DFT results

| Crystal | Space group | Theory | Formation energy [eV per atom] |
|---|---|---|---|
| Ag$_{3}$Au$_{5}$ | I4/mmm | SevenNet-l3i5 (machine-learned potential) | -0.05 |
| TaWTe$_{4}$ | P$\bar{6}$m2 | rev-vdW-DF2 | -0.17 |